Computed values

0.25 ML O(fcc)/Ir(111)-(2×2), In atom (bonded to 3 Cl, and to 3 Ir of the surface) of intact adsorbed InCl3, adsorbate coverage of 0.98 per nm² | RPBE ΔSCF on r2SCAN+rVV10 geometries (remark: not checked against measurements; partly dissociated, with a bond stretched by over 18%) | In 3d5/2 BE shift from In with 3 bonded Cl neighbors in InCl₃ vapor (WF of the adsorbate-free surface added) -3.47 eV
clean InP(110) slab, surface In atom (bonded to 2 P, and to F and N of the adsorbate; 0.5 Å below the adsorbate-free surface's top heavy atom) beside reacted NF3 (split into N (on In and P), 2 × F (on P) and F (on In)), adsorbate coverage of 0.68 per nm² | r2SCAN ΔSCF on r2SCAN+rVV10 geometries (remark: its lab check passed, but had no case like this; other products may be lower) | In 3d5/2 binding energy shift relative to the substrate peak 0.14 eV | initial-state contribution to the In 3d5/2 core-level shift relative to the substrate peak -0.38 eV | final-state (screening) contribution to the In 3d5/2 binding energy shift from the substrate line 0.52 eV
hydroxylated bixbyite In2O3(111), with 3.4 bridging OH per nm², surface In atom (bonded to 5 O; 1.5 Å below the adsorbate-free surface's top heavy atom) beside the adsorbed product of the step O-InMe2* + H2O2 → O-InMe(OMe)* + H2O (earlier: InMe3 binds at O-H and loses Me as CH4), coverage 0.56 per nm² | r2SCAN ΔSCF on r2SCAN+rVV10 geometries (remark: its lab check passed, but had no case like this; the product may have lower forms) | In 3d5/2 binding energy shift relative to the substrate peak 0.51 eV | initial-state contribution to the In 3d5/2 core-level shift relative to the substrate peak 0.47 eV | final-state (screening) contribution to the In 3d5/2 binding energy shift from the substrate line 0.04 eV